Calculated properties

Task: estimate the DFT (r2SCAN) result for Cu₅Ag (P6̄m2) (remark: doubtful).
Answer: near-Fermi-level density of states (DOS, window half-width ≈ 0.2 eV) 0.303 states/eV per atom

Q: What does r²SCAN+D3(BJ)-ATM give for KCd₂InTeSe₃ (Cm)?
A: The directionally averaged hole effective mass (harmonic mean) is 0.388 m_e.

Q: What does r²SCAN+D3(BJ) give for Pd3InCu2 (P-3m1)?
A: The near-Fermi-level density of states (DOS, window half-width ≈ 0.2 eV) is 0.458 states/eV per atom.

Q: What does DFT-PBEsol give for CaMn₂P₂ (I4/mmm)?
A: The net spin moment is 0.40 μB per atom.